Calculations on an isolated Au adatom on the bare GaN(10-10) surface with transition-state theory on rev-vdW-DF2 with r²SCAN+rVV10's prefactor (remark: the same calculation in r2SCAN+rVV10 missed its lab check on barriers) yield a per-path rate constant for hopping in the direction with the second-lowest barrier at 25 °C of 28 s⁻¹, a per-path rate constant for hopping in the direction with the second-lowest barrier at 100 °C of 4800 s⁻¹, a per-path rate constant for hopping in the direction with the second-lowest barrier at 250 °C of 1.7e+06 s⁻¹ and a per-path rate constant for hopping in the direction with the second-lowest barrier at 400 °C of 4.5e+07 s⁻¹.